Computed values

crystal & space group & case & method & lowest static optical phonon frequency at Γ (SCPH, ML potential, 300 K) [cm^-1] \\
\hline
Ag2CaMgCl6 & R-3 & temperature: 300 & PET-OMAD, anharmonic (SCPH), static frequency at 300 K (on a structure that the potential relaxed and DFT didn't) & 25 \\
AgCaBr$_{3}$ & R$\bar{3}$c, no. 167 & temperature: 300 & PET-OMAD, anharmonic (SCPH), static frequency at 300 K (on a structure that the potential relaxed and DFT didn't) & -12 \\
trisodium arsenide & P6$_{3}$/mmc, no. 194 & temperature: 300 & PET-OMAD, anharmonic (SCPH), static frequency at 300 K (on a structure that the potential relaxed and DFT didn't) & 58 \\
NaCd$_{4}$P$_{3}$ & R$\bar{3}$m, no. 166 & temperature: 300 & PET-OMAD, anharmonic (SCPH), static frequency at 300 K (on a structure that the potential relaxed and DFT didn't) & 40 \\
CuScSe$_{2}$ & P2$_{1}$/m, no. 11 & temperature: 300 & PET-MAD, anharmonic (SCPH), static frequency at 300 K, on a structure that the potential relaxed and DFT didn't & 55 \\
caesium germanium iodide & P6$_{3}$/mmc, no. 194 & temperature: 300 & PET-OMAD, anharmonic (SCPH), static frequency at 300 K (on a structure that the potential relaxed and DFT didn't) & 17 \\